Calculated properties

When a Pt_{Al} center in α-Al2O3 (charge -1, spin 1, about C3 symmetry, nucleus: Al with 6 O at 1.81 to 1.99 Å, 3.59 Å from the atom with the most spin, mean of 3 alike) is calculated with PBEsol on HSE06 geometries, the quadrupole coupling eQVzz/h of ²⁷Al is -4.37 MHz and the net spin on the atom (in its Voronoi cell) is 0.003 electrons.